Computed values

r2SCAN meta-GGA predicts that Sc4Zn2InGa (R-3m, no. 166) has a Re(ε) at 633 nm of 0.14 and an ε2 at 633 nm of 23.